Calculated properties

Mg2NiAu3Zn10 in Cm by PET-OMat-S (machine-learned potential) → cell volume per atom 16.1 Å3/atom
Hg<sub>2</sub>SnSiP<sub>4</sub> in Aem2, #39 by mTASK → conduction-band effective mass 0.18 m_0
SrCa2MoN4 in Pmn21 by PET-MAD-S 1.6 (machine-learned potential) → lowest zone-center optical phonon frequency (negative if imaginary) 82.89 1/cm
CoAg in R-3m, spins alternating (10-11) planes by DFT-PBEsol → near-Fermi-level density of states (DOS, window half-width ≈ 0.4 eV) 1.573 states/eV per atom, largest single-site spin moment (m<sub>max</sub>) 1.511 Bohr magnetons, E − E(FM start) 172.9 meV per Co atom
WVSe<sub>4</sub> in Cmm2, #35, with the lattice vectors of WMoSe<sub>4</sub> by r²SCAN+rVV10 → calculated energy gap 0.00 eV
La<sub>4</sub>Zn<sub>2</sub>Ga in R-3m, #166 by DFT-PBEsol → single-crystal elastic constant C33 85.87 GPa, single-crystal elastic constant C44 12.70 GPa, Poisson's ratio from the Hill-averaged bulk and shear moduli 0.354, polycrystalline longitudinal elastic wave velocity v<sub>l</sub> 3.052 km/s, polycrystalline shear wave velocity 1.452 km/s, Debye temperature Θ<sub>D</sub> from the average sound velocity 161.4 K
MoP in P-6m2, #187, (11-20) biaxial strain, ε<sub>∥</sub> = +2%, ε<sub>⊥</sub> = 0 by PBEsol+SOC → near-Fermi-level density of states (DOS, window half-width ≈ 0.2 eV) 0.410 states/eV per atom, average v<sub>F</sub> 5.979 10⁵ m/s, E(ε) − E(0) 20.54 meV per atom, avg. in-plane stress (+ = tension) 11.04 GPa
Ba<sub>2</sub>Sc<sub>2</sub>O<sub>5</sub> in P4/mmm, #123 by SevenNet-0 (machine-learned potential) → cell volume per atom 16.2 Å3/atom
La<sub>2</sub>PdZnO<sub>6</sub> in R-3, #148 by ωB97X → cell volume per atom 12.6 Å3/atom
Ga<sub>5</sub>Al<sub>3</sub>Se<sub>7</sub>S in P3m1, #156, at a pressure of 1.5 GPa by DSH → calculated energy gap 1.87 eV
TaMnCoAl in F-43m, #216 by DFT-PBEsol (remark: doubtful: the gap is so narrow that the bands may be crossed or inverted) → calculated smallest valence-to-conduction band gap at the same k-point 0.117 eV
Sc<sub>2</sub>Al<sub>3</sub>SiGe in P-1, #2, biaxially strained by +4.5% in the (001) plane by HSE03 → calculated energy gap 0.00 eV